Calculated properties

- Ba$_{2}$AlGeP (space group #11): r²SCAN+rVV10 Ba-projected ⟨ω$_{ph}$⟩ 80 cm⁻¹, Al-projected ⟨ω$_{ph}$⟩ 258 cm⁻¹, Ge-projected ⟨ω$_{ph}$⟩ 118 cm⁻¹, P-projected ⟨ω$_{ph}$⟩ 230 cm⁻¹